Calculated properties

formula  space group  system  functional  remark  result
Ba3Ti2PbO9  Amm2  -  HSE  -  calculated max. energy gap near E_F 1.709 eV; calculated gap between the highest occupied and lowest unoccupied levels 1.709 eV
sodium hexafluorostannate  P-31m  substitutional oxygen impurity at the fluorine site, 1 in every 36 substituted  r²SCAN  doubtful  calculated max. energy gap near E_F 2.551 eV